Calculated properties

GGA-PBEsol predicts that triclinic AlBi2GaO16V4 (P1, triclinic) (remark: doubtful) has an electron effective mass m* of 2.01 m_0.

SCAN+rVV10 predicts that hexagonal Br2INa (P6_3/mmc, hexagonal) has an electron effective mass m* of 0.45 m_0.